LDA run on NbO2, 2D sheet finished: density of states within about 0.2 eV of the Fermi energy = 0.898 states/eV per atom
HSE06 run on PbPdMgLi (F-43m) finished: calculated band gap Eg = 0.00 eV
r²SCAN run on W4Fe (I4/m), on the lattice of Cr4Fe finished: total magnetic moment per atom = 0.36 μ_B/atom
r²SCAN run on Ni3FeY4 (I4/mmm) finished: density of states within about 0.4 eV of the Fermi energy = 0.696 states/eV per atom
OFR2 run on AuCu3 (Pmm2) finished: calculated band gap Eg = 0.00 eV; vs measured: AuCu3 (Fm-3m): band gap 0 eV (a metal, no gap)
HSE06+D3 run on C2H6Zn (P21/c), at 3 GPa finished: first-shell C bond distance (max.) = 1.092 Å, ΔV/V = -19.16 %
GW (G0W0@r2SCAN) run on PbKGeO3F (P-6m2) finished: calculated band gap Eg = 5.04 eV
GGA-PBEsol run on Sn4Mo3ReW4 (Amm2), (100)-plane biaxial strain: +0.75% finished: density of states within about 0.4 eV of the Fermi energy = 0.433 states/eV per atom, elastic strain energy = 2.179 meV per atom, half-trace of the in-plane stress tensor (compression negative) = 2.339 GPa
r2SCAN+D3(BJ) run on ReWMoVSe8 (Pmm2) finished: density of states within about 0.4 eV of the Fermi energy = 0.421 states/eV per atom
LAK run on ZnHg2Sb2 (P3m1) finished: density of states within about 0.2 eV of the Fermi energy = 0.397 states/eV per atom
HSE06 run on Zn9Se8 (Fm-3m) finished: density of states within about 0.4 eV of the Fermi energy = 0.133 states/eV per atom
HSE06 run on delafossite CuYO2 (R-3m), (10-10)-plane biaxial strain: +2.4% finished: calculated band gap Eg = 3.87 eV; vs measured: unstrained CuYO2 (phase not stated): optical gap 3.5 eV